Calculated properties

## hexagonal La2O3, H interstitial defect adjacent to Ge incorporated on the La sublattice, charge +1, spin 1/2, about Cs symmetry, nucleus: La with 7 O at 2.33 to 2.75 Å and 1 H at 2.88 Å, 4.03 Å from the atom with the most spin, mean of 2 alike
DFT-HSE06 results
remark: this charge is never the stable one; the isotropic part lacks core polarization
¹³⁹La isotropic hyperfine coupling constant: 13.8 MHz
anisotropic HF constant b of ¹³⁹La (defined by A∥ = a + 2b): 1.37 MHz